BLYP predicts that V substituting for Ti in delta′-Ti2N [I41/amd] (12.5% V) has a DOS near E_F (about ±0.4 eV) of 0.561 states/eV per atom.
r2SCAN predicts that Ru substituting for In in PtIn2 [Fm-3m] (1 in 16) has a DOS near E_F (about ±0.4 eV) of 0.400 states/eV per atom.